Calculated properties

| crystal | space group | case | method | remark | result |
|---|---|---|---|---|---|
| PbSnSeTe | Pmm2 | +2.4% biaxial strain in the (001) plane, other dimensions held | SOGGA | - | strain energy per atom 11.69 meV/atom; ⟨σ∥⟩ (tension positive) 2.545 GPa |
| SrLa2Nb2O9 | I4/mmm | - | rMS-RPBEl | doubtful: it includes the strain energy of another functional's geometry | formation energy per atom -2.95 eV per atom |
| La2Pd4Ga3Si | P-4m2 | - | optB86b-vdW | doubtful | average DOS within approximately ±0.2 eV of the Fermi level 0.570 states/eV per atom |
| Hf3TiTa4Si4 | Amm2 | -3% uniaxial strain along [010] | HSEsol | - | computed band-gap energy 0.00 eV |